Computed values

tetragonal Zr$_4$CoAu(100) slab (space group I422, tetragonal), d$_{slab}$ = 13.3 Å by PBE → work function 3.19 eV
Ag3Al4 (space group C2/m), (100) surface, 11.4 Å film by PBEsol → work function 4.17 eV